rhombohedral Ni2Se3 (R-3c), (10-11) surface plane, film thickness 10.0 Å / DFT (LDA) (remark: doubtful: it includes the strain energy of another functional's geometry) / surface formation energy: 0.78 J/m^2